Computed values

Q: What does HSE06 give for AgCuF3 (P6_3/mmc)?
A: The size of the largest magnetic moment inside any copper atomic sphere is 0.79 Bohr magnetons.

Q: What does r2SCAN give for LuZn2 (Imma)?
A: The energy width ΔE of the hyperbolic window is 0.00 eV and the mean imaginary dielectric constant ε₂ due to interband transitions at wavelengths of 800 to 2500 nm is 43.

Task: estimate the r2SCAN result for Hf2MoRu (P4/mmm).
Answer: mean net atomic charge of Hf from Bader analysis 1.31 e, mean net atomic charge of Mo from Bader analysis -1.05 e and mean net atomic charge of Ru from Bader analysis -1.57 e

Task: estimate the r2SCAN result for WMo3Cr4 (Pmmm).
Answer: C11 470 GPa, C12 131 GPa, C13 130 GPa, C22 400 GPa, C23 195 GPa and C33 398 GPa

Q: What does r²SCAN shifted to the HSE06 gap+SOC give for TlInSiF6 (P3m1)?
A: The direct absorption onset at α = 1 μm⁻¹ is 4.66 eV, the calculated excess of the optical onset over the energy gap is 0.04 eV, the direct absorption onset at α = 10 μm⁻¹ is 4.81 eV, the direct contribution to the absorption coefficient at 589 nm is 0.00 per μm and the theoretical maximum power conversion efficiency of a 0.5 μm thick solar cell from direct absorption is 0.0 %.

Q: What does r²SCAN+U give for Ca2AlTiO5 (Cc)?
A: The formation energy relative to the convex hull is 13 meV/atom and the density is 3.50 g cm⁻³.

Q: What does r2SCAN give for LuCrOS2 (C2/m)?
A: The electron density-of-states effective mass is 1.5 m₀, the effective density of states in the conduction band at 300 K is 4.7e+19 cm⁻³, the energy of the next same-spin conduction band above the lowest conduction band is 0.38 eV, the exchange splitting between the conduction band minima of the two spin channels is 0.06 eV, the hole mass is 0.41 m₀ and the density of states effective mass of holes is 0.50 m₀.

Task: estimate the r2SCAN result for Na3Mn2US6 (C2/m).
Answer: magnetic moment 0.1 Bohr magnetons per atom